DFT results

crystal, space group, functional, zz component of the Ta electric-field-gradient tensor in its principal axis system [×10²¹ V/m²], ηQ(Ta), absolute value of the nuclear quadrupole coupling constant of tantalum [MHz], Ta NQR frequency ν_NQR (highest line) [MHz], zz component of the Cr electric-field-gradient tensor in its principal axis system [×10²¹ V/m²], ηQ(Cr)
Fe₄CrTa, P3̄m1, r²SCAN, 7.01, 0.00, 537, 115, -1.05, 0.00